Calculated properties

We ran r2SCAN on an O atom (bonded to 3 Ga; 3.98 Å from the defect) at interstitial H (charge -1; as H on metal; nearest metals Ga at 1.5 Å, Ga at 2.4 Å, Ga at 3.1 Å, Ga at 3.2 Å and Ga at 3.3 Å) in amorphous Ga2O3 (remark: such values missed their lab check; a learned potential made the glass; usually not the lowest form at this charge) and found that its ¹⁷O quadrupole coupling C_Q (eQV_zz/h) is 5.56 MHz and its quadrupole asymmetry parameter η is 0.48. We ran HSE06 on r²SCAN geometries on an O atom (bonded to 1 In and 2 Ga; 3.38 Å from the defect) at an O vacancy (charge 0; the missing O was bonded to 3 In and 1 Ga; nearest metals Ga at 1.6 Å, In at 1.8 Å, In at 2.6 Å, In at 2.7 Å and Ga at 3.2 Å) in amorphous multicomponent oxide with In, Ga and Zn cations in a mole ratio of 1:4:1 (remark: such values missed their lab check; a learned potential made the glass) and found that its ¹⁷O quadrupole coupling C_Q (eQV_zz/h) is 6.54 MHz. When an O atom (bonded to 3 In; 3.91 Å from the defect) at an O vacancy with one H 2.9 Å away (charge -1; as H on metal; the missing O was bonded to 2 In and 2 Ga; the metals nearest to the vacant site are Zn at 0.9 Å, In at 2.2 Å, In at 2.4 Å, Ga at 2.6 Å and Zn at 3.4 Å) in amorphous multicomponent oxide with In, Ga and Zn cations in a mole ratio of 2:3:1 is calculated with HSE06 on r²SCAN geometries (remark: such values missed their lab check; a learned potential made the glass; metals trap two of the electrons, and in HSE06 such forms are almost never as stable as charge +1), the ¹⁷O quadrupole coupling C_Q (eQV_zz/h) is 4.80 MHz. We ran HSE06 on r²SCAN geometries on an O atom (bonded to 1 In, 2 Ga and 1 Zn; to 1 In, 1 Ga and 1 Zn without the defect; 2.67 Å from the defect) at an O vacancy with one H 4.0 Å away (charge +1; as H on metal; the missing O was bonded to 1 In and 2 Zn; the metals nearest to the vacant site are Zn at 1.8 Å, In at 2.2 Å, Zn at 2.3 Å, In at 2.8 Å and Ga at 3.1 Å) in a-InGaZnO4 obtained at a quenching rate of 270 K ps⁻¹ (remark: such values missed their lab check; a learned potential made the glass; includes a lasting rearrangement of the glass) and found that its ¹⁷O quadrupole coupling C_Q (eQV_zz/h) is -3.97 MHz. We ran r2SCAN on an O atom (bonded to 1 Ga and 2 Zn at 1.80 to 1.90 Å) in amorphous oxide of Ga and Zn in the atomic ratio 1:5 (melt-quench model no. 3, without defects) (remark: such values missed their lab check; a learned potential made the glass) and found that its ¹⁷O quadrupole coupling C_Q (eQV_zz/h) is 4.52 MHz and its quadrupole asymmetry parameter η is 0.21. When an O atom (bonded to 3 In at 2.01 to 2.29 Å) in amorphous multicomponent oxide with In, Ga and Zn cations in a mole ratio of 4:1:1 (melt-quench model no. 7, without defects) is calculated with HSE06 on r²SCAN geometries (remark: such values missed their lab check; a learned potential made the glass), the ¹⁷O quadrupole coupling C_Q (eQV_zz/h) is 5.65 MHz. We ran HSE06 on r²SCAN geometries on an O atom (bonded to 3 In and 1 Zn; 3.15 Å from the defect) at interstitial H (charge -1; as H on metal; nearest metals In at 1.9 Å, In at 2.0 Å, Zn at 2.7 Å, In at 3.2 Å and In at 3.4 Å) in amorphous In-Zn oxide (In:Zn = 5:1) (remark: such values missed their lab check; a learned potential made the glass; usually not the lowest form at this charge; the sign means little, as η is near 1) and found that its ¹⁷O quadrupole coupling C_Q (eQV_zz/h) is 1.81 MHz. When an O atom (bonded to 1 In and 2 Ga; 3.24 Å from the defect) at an O vacancy (charge +2; the missing O was bonded to 2 In, 1 Ga and 1 Zn; nearest metals Ga at 1.6 Å, Zn at 1.9 Å, In at 2.5 Å, In at 2.7 Å and In at 3.3 Å) in amorphous multicomponent oxide with In, Ga and Zn cations in a mole ratio of 2:1:2 is calculated with r2SCAN (remark: such values missed their lab check; a learned potential made the glass; includes a lasting rearrangement of the glass), the ¹⁷O quadrupole coupling C_Q (eQV_zz/h) is 6.01 MHz and the quadrupole asymmetry parameter η is 0.41.